{"compound": "a-SiO2 with a free-OH surface coverage of 1.4 groups/nm²", "system": "etch step (*O)2SiF2 + Cl2(g) → (*O)SiClF2 + *OCl (Cl2 breaking the Si-O back bond; once the site has reacted with 1 HF), fourfold-coordinated Si, initially 1.58/1.58 Å from its F neighbors and 1.59/1.61 Å from its O neighbors, 1.61 Å bond dissociates, 1.45 nm² simulation cell", "method": "HSE06-D3(BJ)//r2SCAN+rVV10", "remark": "r2SCAN+rVV10 missed its lab check on barriers; a lower path may exist; one patch of a glass that a learned potential made; one site of one small amorphous model; other bonds change too; the surface is metastable, as it has a lower form", "barrier height ΔE‡ above the adsorbed pre-reaction complex [eV]": 3.08, "energy of the transition state with respect to the infinitely separated reactants [eV]": 2.71, "ΔE‡_rev [eV]": 2.19, "effective activation energy Ea,eff (greatest rise from any state to any later state) [eV]": 3.08}